First-principles data

gas-phase oxidative addition Ru(C2H5)Cp(CO) + CH3OH → RuH(C2H5)(CH3O)Cp(CO)
functional: ωB97M-V//ωB97X-D3(BJ)
remark: this method missed its lab check on activation energies
enthalpy barrier at 298 K with respect to the free reactants on the singlet potential energy surface: 94.4 kJ mol⁻¹

isolated Mo adatom at a close-packed step edge of Cu(100)
functional: r2SCAN+rVV10
remark: this method missed its lab check on metal adatoms; the adatom is metastable, as it's lower once it enters or rearranges the surface
step-foot adsorption energy, E_ads = E(slab+atom) − E(slab) − E(atom): -3.304 eV

the gas-phase dissociation MeCN⁺ → CN + CH3⁺, parent molecule: acetonitrile
functional: ωB97M-V//ωB97X-D3(BJ)
remark: not checked against measurements
D(0 K): 3.41 eV

reactant complex of the gas-phase abstraction Ru(C6H6)(chd) + Cl → Ru(cyclo[CH2CHCHCHCHCH])(C6H6) + HCl, doublet; chd: 1,3-cyclohexadiene
functional: ωB97X-D3(BJ)
S − S(separated reactants) at 298 K and 1 bar: -99.5 J/(mol K)
d(Ru–Cl) of the additional bond between the reactants: 2.31 angstrom
Ru-Cl MBO (additional reactant–reactant bond): 0.82
net charge of the first reactant fragment from Hirshfeld population analysis: 0.38 e
spin density summed over the first reactant's atoms: 0.93

gas-phase dissociation GaH3(PMe3) → GaH3 + PMe3
functional: r2SCAN-D4//ωB97X-D3(BJ)
remark: not checked against measurements
D_0: 1.14 eV

adsorbed GeCl4 on clean RuAl(110), coverage 1.00 per nm², reacted: split into GeCl (on Ru) and 3 × Cl (on Al and Ru), 3 Ge-Cl bonds opened
functional: rev-vdW-DF2
remark: the same calculation in r2SCAN+rVV10 missed its lab check
E_ads for reactive adsorption from the gas phase (negative if exothermic): -4.75 eV

the reaction BHN(CH3)2* → N(CH3)2* + BH* on Mo(110)
functional: r2SCAN+rVV10//rev-vdW-DF2
remark: not checked against measurements
ΔE_r (each adsorbed species calculated separately): 0.37 eV

decomposition of chemisorbed or physisorbed CH3NCH to surface-bound CH3NC and H on Al/Rh-terminated RhAl(110)
functional: rev-vdW-DF2
remark: a much lower path may exist
length of the breaking C-H bond in the transition state: 1.38 angstrom
magnitude of the imaginary frequency at the transition state in the rigid-slab approximation: 155 cm^-1
total net Bader charge of the adsorbed species in the TS geometry: -0.32 e
zero-point energy correction to the forward activation energy: -0.16 eV

heavily doped SiGe (F-43m) with 3.12% substitution of Ge by Pb ([Pb] = 7.3×10²⁰ cm⁻³), ordered alloy, periodic array of neutral dopants, at the undoped r2SCAN lattice, no spin-orbit coupling
functional: DFT-r2SCAN
remark: not checked against measurements
L-valley energy relative to the conduction band minimum in the undoped host: 0.421 eV
doping shift ΔE_L − ΔE_c of the CB valley at L relative to the band edge: 0.008 eV

indium gallium oxide (amorphous, 1 In per 1 Ga), In atom (with a share of the trapped electrons; neighbours O at 2.08, 2.09, 2.16 and 2.20 Å; nearest metal In at 2.93 Å; 2.3 Å from the defect) at an O vacancy (charge 0; the missing O was bonded to 2 In and 1 Ga; nearest metals In at 1.8 Å, In at 2.3 Å, Ga at 3.0 Å, Ga at 3.1 Å and Ga at 3.3 Å)
functional: HSE06 ΔSCF on r2SCAN geometries
remark: not checked against measurements; a learned potential made the glass
indium 3d core-level binding energy minus its mean value in the film without defects: -0.05 eV

amorphous In-Ga-Zn-O (In:Ga:Zn = 2:1:2), O atom (bonded to 1 In, 1 Ga and 1 Zn; 2.66 Å from the defect) at interstitial H (charge -1; as a hydroxyl; nearest metals Ga at 2.5 Å, Ga at 2.6 Å, Zn at 2.7 Å, Zn at 2.7 Å and Zn at 3.0 Å)
functional: DFT-r2SCAN
remark: not checked against measurements; a learned potential made the glass; it may ionize in a larger cell; metals trap two of the electrons, and in HSE06 such forms are almost never as stable as charge +1; includes a lasting rearrangement of the glass; without the cell's charged background, about 0.2 eV higher per unit of positive charge; with the core hole its sign may differ
initial-state O 1s core-level binding energy shift relative to the O average in the defect-free film: -0.09 eV
O 1s BE shift (initial state only, same atom, defective minus pristine): 0.04 eV

P42/nmc Hf0.5Zr0.5O2 containing 3.12 cation% Ga, 3.12 cation% Sc and compensating vacancies on 1.56% of O sites, stress-free, one quasi-random Hf15Zr15GaScO63 cell
functional: DFT-PBEsol
remark: not checked against measurements
shortest lattice parameter of the pseudocubic cell: 5.055 angstrom
intermediate pseudocubic lattice constant: 5.067 angstrom
longest pseudocubic lattice constant: 5.159 angstrom

Si [Fd-3m], ordered alloy with As on 1 of 16 Si sites, neutral Si15As cell of symmetry F-43m, in tension along [111], other stresses relaxed
functional: DFT-r2SCAN
separation of the silicon–arsenic neighbours most extended by the load at 12.5% applied tensile strain: 2.780 angstrom
separation of the silicon–arsenic neighbours most extended by the load at 15% applied tensile strain: 2.910 angstrom
separation of the silicon–arsenic neighbours most extended by the load at 17.5% applied tensile strain: 3.047 angstrom
separation of the silicon–arsenic neighbours most extended by the load at 20% applied tensile strain: 3.201 angstrom
separation of the silicon–arsenic neighbours most extended by the load at 22.5% applied tensile strain: 3.437 angstrom

hydroxylated m-HfO2(-111) slab with 2.3 singly coordinated and 2.3 bridge-bonded OH groups per nm² of surface, surface Hf atom (bonded to 6 O, and to O of the adsorbate; 1.8 Å below the adsorbate-free surface's top heavy atom) beside the adsorbed product of the step (O)2Hf(C5H5)(NMe2)* + H2O → (O)2Hf(C5H5)(OH)* + HNMe2 (earlier: HfCp(NMe2)3 binds at O-H and loses NMe2 as HNMe2, then the grafted group loses NMe2 as HNMe2 to another O-H), coverage 0.76 per nm²
functional: r2SCAN on r2SCAN+rVV10 geometries
remark: the product may have lower forms
Hf Bader charge (ground state): 2.67 e
QTAIM charge of Hf in the presence of the core hole, including the hole's charge: 2.81 e

indium gallium zinc oxide [P2/m], Hf–O complex (Hf_In–O_i), Ga and Zn ordered in rows, charge +2, spin 1/2, on the In site with 6 O at a mean 2.19 Å, about Cs symmetry, nucleus: Hf with 7 O at 2.04 to 2.30 Å, part of the defect, 2.3 Å from the atom with the most spin
functional: PBEsol on HSE06 geometries
N↑ − N↓ in the atom's Voronoi cell: -0.005 electrons

wurtzite GaN co-doped with Ca (8.33% of cation sites) and Zr (8.33% of cation sites), stress-free, one quasi-random Ga40Ca4Zr4N48 cell
functional: r2SCAN+rVV10
crystal density: 5.712 g/cc
effective polar phonon frequency perpendicular to c: 523 cm^-1
effective polar phonon frequency along c: 471 cm^-1

rutile magnesium difluoride, Cu in an interstitial position (Cu_i)
functional: DD-RSH-CAM
remark: a lower state may be missing; less sure for a partly filled d or f shell; the host's gap may be too wide; this method missed its lab check
(+1/+2) level relative to the valence band maximum: 8.19 eV
(+1/+2) level's depth below the conduction band minimum: 6.02 eV
(-1/+1) level relative to the valence band maximum: 11.83 eV
(-1/+1) level's depth below the conduction band minimum: 2.37 eV

C at the (11-23)[1-100] symmetric tilt grain boundary in hcp Ru, 1.21 solute atoms per nm²
functional: DFT-PBEsol
remark: the same calculation in r2SCAN missed its lab check
minimum segregation energy over all sites, relative to the most stable bulk Ru site (negative if bound): -1.27 eV

Hf(OMe)4 adsorbed on TiN(111), with a full layer of NH in the places of the next N, coverage 1.08 per nm², intact
functional: rev-vdW-DF2
remark: an idealized termination
shortest Hf_ads–N_surf bond distance: 2.41 angstrom

α-aluminum(III) oxide [R-3c], Cr replacing Al (Cr_Al), neutral, 3 unpaired electrons, 1e20 defects/cm³, averaged over directions
functional: PBEsol (partly with r2SCAN force constants) + T-matrix and Boltzmann transport
remark: the same calculation in r2SCAN missed its lab check; leaves out scattering by the defect's spin or reorientation
lattice thermal conductivity at room temperature with defect scattering from the mass difference only: 34.2 W/mK
lattice thermal conductivity at room temperature with defect scattering from force-constant changes only: 35.6 W/mK

MoO2Cl2 adsorbate on a bare germanium (100) substrate, p(2×2) buckled-dimer surface, coverage 0.78 per nm², intact
functional: RPA@PBEsol//r2SCAN+rVV10
remark: not checked against measurements
E_ads (negative for stable adsorption): -1.38 eV

gas-phase dissociative ionization e⁻ + SiMe2(nBu) → SiMe2⁺ + nBu + 2 e⁻
functional: CCSD(T)//ωB97X-D3(BJ)
remark: not checked against measurements
thermochemical threshold E_th(0 K): 10.37 eV

4H-carborundum [P63mc], N in an interstitial position (N_i), 4H polytype, charge +2, spin 1/2, about Cs symmetry, nucleus: Si with 4 C at 1.84 to 1.90 Å, 2.65 Å from the atom with the most spin
functional: PBEsol on HSE06 geometries
N↑ − N↓ in the atom's Voronoi cell: 0.056 electrons

α-quartz SiO2 [P3221], Al on Si's site next to a vacancy of O, charge 0, spin 1/2, about C1 symmetry, nucleus: O with 1 Si at 1.59 Å and 1 Al at 1.67 Å, 3.9 Å from the atom with the most spin
functional: DFT-HSE06
remark: this charge is never the stable one
Fermi contact hyperfine coupling a_iso of ¹⁷O: -12.9 MHz
¹⁷O anisotropic hfi parameter (A∥ − a)/2: -3.34 MHz
C_Q(¹⁷O): -4.09 MHz
asymmetry parameter η: 0.35
N↑ − N↓ in the atom's Voronoi cell: 0.023 electrons
integrated s spin density inside the atomic PAW sphere: 0.002 electrons

pristine W(110), isopropoxodimethylaluminium adsorbed on a full inhibitor layer of aniline (bound by aniline → C6H6N* + ½ H2; 2.0 per nm²), less one molecule per cell,, 1.48 nm² cell
functional: transition-state theory on r2SCAN+rVV10
remark: not checked against measurements; with estimated vibrations
activation energy for molecular desorption from the Arrhenius equation at 250 °C: 2.71 eV
log10 of the frequency factor for molecular desorption in s⁻¹ at 250 °C: 19.9
base-10 logarithm of the rate constant for desorption of the intact molecule in s⁻¹ at 150 °C: -12.4
base-10 logarithm of the rate constant for desorption of the intact molecule in s⁻¹ at 250 °C: -6.2
base-10 logarithm of the rate constant for desorption of the intact molecule in s⁻¹ at 350 °C: -2.1

α-Si3N4 [P31c], interstitial C
functional: r2SCAN with HSE06 band edges
remark: a lower state may be missing; the host's gap may be too narrow
(+1/+2) level relative to the valence band maximum: 1.45 eV
(+1/+2) level's depth below the conduction band minimum: 4.69 eV
(0/+1) level relative to the valence band maximum: 2.28 eV
(0/+1) level's depth below the conduction band minimum: 3.85 eV
(-2/0) level relative to the valence band maximum: 3.23 eV
(-2/0) level's depth below the conduction band minimum: 2.90 eV

Mg3In [P63/mmc], r2SCAN structure
functional: r2SCAN + Boltzmann transport with a constant mean free path
remark: not checked against measurements
transverse orbital magnetoresistance ratio averaged over three axes for field times mean free path of 100 T nm: 4.9 %
transverse orbital magnetoresistance ratio averaged over three axes for field times mean free path of 1000 T nm: 86 %
orbital LMR at B × MFP = 100 T nm (mean of three axes): 2.7 %
orbital LMR at B × MFP = 1000 T nm (mean of three axes): 32 %

indium monophosphide [P63mc], extrinsic-type stacking fault on the (0001) plane
functional: HSE06 on r2SCAN geometries
remark: not checked against measurements
fault energy per unit area: -27.6 mJ/m²

H-adsorbed Pt(111) (θ = 30.0 H/nm², initially adsorbate-free surface), reaction H(g) → H(surface), 0.80 nm² cell
functional: r2SCAN+rVV10
remark: this method missed its lab check; a rebuilt layer, which a real surface needn't reach; r2SCAN+rVV10's magnetism here may be an artefact
mean reaction energy between zero coverage and this coverage: -2.61 eV

Pca2_1 Hf0.5Zr0.5O2 (111) slab in vacuum (2 cation layers), polar axis c, Hf and Zr in alternate planes, with 1 × (OH⁻ added on the positive face and H⁺ added on the negative face) per 45 Å² cell
functional: r2SCAN+rVV10
remark: not checked against measurements
mean bond distance to the cations for 2-coordinate OH on the positively polarised face: 2.30 angstrom
mean Bader charge on OH bonded to 2 cations at the positive polar face: -0.68 e

amorphous In-Ga-Zn-O (In:Ga:Zn = 1:3:6), O atom (bonded to 1 Ga and 3 Zn at 1.88 to 2.16 Å), defect-free, quenched sample 2
functional: LAK on r2SCAN geometries
remark: such values missed their lab check; a learned potential made the glass; the sign means little, as η is near 1
¹⁷O quadrupolar coupling constant C_Q: -2.06 MHz

gaseous Mo(iPr)Cl5⁻, doublet, anion of: pentachloro(isopropyl)molybdenum
functional: ωB97X-D3(BJ)
Hirshfeld partial charge on molybdenum: 0.58 e
q_Hirshfeld(iPr): -0.14 e
least positive chlorine partial atomic charge (Hirshfeld): -0.31 e
most positive Hirshfeld charge on a single Cl atom: -0.24 e
integrated spin density on the Mo atom (Hirshfeld partitioning): 0.84
Hirshfeld spin population on the isopropyl ligand: -0.03